Computed values

Compound & Space group & System & Method & Remark & Seebeck coefficient at 600 K and a carrier concentration of 1e+18 cm⁻³ [μV K⁻¹] & Seebeck coefficient at 600 K and a carrier concentration of 1e+19 cm⁻³ [μV K⁻¹] & Seebeck coefficient at 600 K and a carrier concentration of 1e+20 cm⁻³ [μV K⁻¹] \\
\hline
Ba$_{2}$YGaTe$_{5}$ & #36 & conduction electrons & r²SCAN + spin-orbit coupling & The undoped crystal's own electrons and holes change the coefficient by 10 μV/K or more up to 10¹⁸ per cm³ at 600 K and up to 10¹⁹ at 900 K, and the second set's often at heavier doping and lower temperature too. Those values hang on the gap, and on giving electrons and holes the same relaxation time. r2SCAN usually makes a gap too narrow. HSE06 gives these bands a gap of 0.82 eV & -442 & -276 & -117 \\